Simulation summary

monoclinic HfO2 in P21/c, In on Hf's site next to Nb on Hf's site, net spin 0 μB at charge 0 and 1 μB at charge -1 | DD-r2SCAN (remark: the host also self-traps holes; such values missed their lab check) | vertical transition energy for radiative hole capture, initial charge state -1 3.42 eV | vertical optical transition energy for hole ionization at q = 0 5.34 eV